Simulation summary

Zr4GaN3 in #194, neutral Ga vacancy (V_Ga), 48-atom cell, chemical potentials of the pure elements by SevenNet-l3i5 (machine-learned potential) -> defect formation energy 1.99 eV
Ca5GaGe2 in #140, neutral Ga vacancy (V_Ga), 32-atom cell, chemical potentials of the pure elements by rVV10 (remark: doubtful: it includes the strain energy of another functional's geometry) -> defect formation energy 1.33 eV
AgAt (silver astatide) in #216, neutral At vacancy (V_At), At-rich case, periodic cell with 32 atoms by r2SCAN meta-GGA (remark: doubtful) -> defect formation energy 2.11 eV
YSc5S6 in C2/m, neutral Sc vacancy (site 1 of 3), 36-atom cell, from the pure elements by r²SCAN+rVV10 -> defect formation energy 1.06 eV
YPd7 in Fm-3m, neutral H interstitial, 32-atom cell, Pd-rich by optPBE-vdW (remark: doubtful: it includes the strain energy of another functional's geometry) -> defect formation energy -0.03 eV
H2Pb3O3I2 in #2, neutral I vacancy (V_I) (1-fold site), 40-atom cell, chemical potentials of the pure elements by DFT-LDA (remark: doubtful: it includes the strain energy of another functional's geometry) -> defect formation energy 3.28 eV
Ir3Ni5 in #65, neutral Ni vacancy (V_Ni) (site 2 of 3), Ni-rich case, periodic cell with 32 atoms by vdW-DF-C09 (remark: doubtful: it includes the strain energy of another functional's geometry) -> defect formation energy 2.08 eV
ScHf4N5 in #166, neutral N vacancy (V_N) (site 2 of 3), 30-atom cell, chemical potentials of the pure elements by DFT (PBEsol) -> defect formation energy 3.49 eV
In4Al4As3Sb5 in #8, neutral In self-interstitial (In_i), 32-atom cell, chemical potentials of the pure elements by DFT (PBEsol) -> defect formation energy 2.35 eV
La2PtAuZn4 in #38, neutral Au vacancy (V_Au), 32-atom cell, chemical potentials of the pure elements by r²SCAN+SOC (remark: doubtful: it includes the strain energy of another functional's geometry) -> defect formation energy 1.78 eV
TaMo2CrN2 in #99, neutral antisite Ta on the Cr sublattice (Ta_Cr), 24-atom cell, chemical potentials of the pure elements by r2SCAN meta-GGA -> defect formation energy -1.41 eV
MgCu2P2O8 in C2, neutral O vacancy (site 3 of 4), 52-atom cell, from the pure elements by DFT (PBEsol) -> defect formation energy 2.64 eV
Mg2ScCu9 in #12, neutral Cu vacancy (V_Cu) (site 3 of 3), 36-atom cell, chemical potentials of the pure elements by DFT-LDA (remark: doubtful: it includes the strain energy of another functional's geometry) -> defect formation energy 1.26 eV
ScPt4Al3 in #166, neutral Sc vacancy (V_Sc), 32-atom cell, chemical potentials of the pure elements by PET-OMat-S (machine-learned potential) -> defect formation energy 3.38 eV
ScAuO3 in #65, neutral Sc vacancy (V_Sc), 30-atom cell, chemical potentials of the pure elements by r²SCAN+rVV10 -> defect formation energy 13.36 eV
Mg2InAl3O8 in #12, neutral Al vacancy (V_Al) (4-fold site), 28-atom cell, chemical potentials of the pure elements by HSE06 hybrid DFT (remark: doubtful: it includes the strain energy of another functional's geometry) -> defect formation energy 12.87 eV
L12 CrPd3 in #221, neutral H interstitial defect (H_i), Cr-rich case, periodic cell with 32 atoms by r2SCAN meta-GGA -> defect formation energy 0.13 eV
ZnV2O6 in Amm2, neutral Zn-on-V antisite (7-fold site), 36-atom cell, from the pure elements by DFT (PBEsol) -> defect formation energy 9.55 eV
HfZr2Zn3 in #123, neutral antisite Zr on the Hf sublattice (Zr_Hf), 24-atom cell, chemical potentials of the pure elements by DFT (PBEsol) -> defect formation energy -0.16 eV
Ba4Sb3 in #220, neutral Sb self-interstitial (Sb_i), Ba-rich case, periodic cell with 28 atoms by PET-MAD-S 1.6 (machine-learned potential) -> defect formation energy 2.88 eV
Ca2MnPd7P3 in #119, neutral P self-interstitial (P_i), 26-atom cell, chemical potentials of the pure elements by r2SCAN meta-GGA (remark: doubtful: it includes the strain energy of another functional's geometry) -> defect formation energy 1.00 eV
Au3Bi5Sb in #157, neutral Bi vacancy (V_Bi) (12-fold site), 27-atom cell, chemical potentials of the pure elements by SevenNet-l3i5 (machine-learned potential) -> defect formation energy 0.31 eV
Sc9Al3N2 in P-3m1, neutral N vacancy, 28-atom cell, from the pure elements by r²SCAN+rVV10 (remark: doubtful: it includes the strain energy of another functional's geometry) -> defect formation energy 5.10 eV
NbMo3S2Se6 in #156, neutral Mo vacancy (V_Mo) (site 3 of 3), 36-atom cell, chemical potentials of the pure elements by vdW-DF-cx (remark: doubtful: it includes the strain energy of another functional's geometry) -> defect formation energy 5.63 eV
Sr5Ca2 in C2/m, neutral O interstitial, 28-atom cell, Ca-rich by r2SCAN meta-GGA -> defect formation energy -5.60 eV
Sn5Ge8C in #8, neutral antisite Ge on the Sn sublattice (Ge_Sn) (site 1 of 5), 42-atom cell, chemical potentials of the pure elements by DFT (PBEsol) -> defect formation energy 0.79 eV
ScNbSi in #139, neutral antisite Sc on the Nb sublattice (Sc_Nb), 30-atom cell, chemical potentials of the pure elements by PET-OMAD-S (machine-learned potential) -> defect formation energy 0.22 eV
LaPd6Cu6 in C2/m, neutral Pd vacancy (site 1 of 3), 26-atom cell, from the pure elements by BEEF-vdW (remark: doubtful: it includes the strain energy of another functional's geometry) -> defect formation energy 1.08 eV
Sr2IrZn7 in #115, neutral Zn vacancy (V_Zn) (site 3 of 5), 30-atom cell, chemical potentials of the pure elements by HSE06 hybrid DFT (remark: doubtful: it includes the strain energy of another functional's geometry) -> defect formation energy 0.97 eV
Ag3AsO4 (silver(I) arsenate) in #2, neutral O vacancy (V_O) (site 3 of 4), 32-atom cell, chemical potentials of the pure elements by MACE-MPA-0 (machine-learned potential) -> defect formation energy 1.95 eV
Ta3Pd2 in I4/mmm, neutral Ta vacancy (next to 5 Pd and 9 Ta), 25-atom cell, Pd-rich by DFT (PBEsol) -> defect formation energy 2.63 eV
Pd3Bi2S2 in #199, neutral antisite Pd on the Bi sublattice (Pd_Bi), 28-atom cell, chemical potentials of the pure elements by HSE06 hybrid DFT (remark: doubtful: it includes the strain energy of another functional's geometry) -> defect formation energy 1.03 eV